Simulation summary

Crystal, System, Theory, Remark, Ir-O bond length in the transition state (breaking bond) [Å], "ν‡ (magnitude of the imaginary frequency, fixed slab) [cm⁻¹]", net Bader charge on the adsorbate in the activated complex [e], ZPE difference between transition state and initial state [eV]
reaction Ir(hfac)(CO)2* → Ir(CO)2* + hfac* on Ir(111) precovered with 5.6 NH per nm², "1.61 nm² cell, hfac: hexafluoroacetylacetonate", rev-vdW-DF2, "the layer has a lower arrangement that the search missed; the barrier may be too high, as the path starts above the reactants' lowest state; counts from the reactant's rearranged layer; the top may be too high, as its layer is in a higher form than the reactant's; the search may have missed a lower arrangement of the layer", 2.76, 53, -1.47, -0.08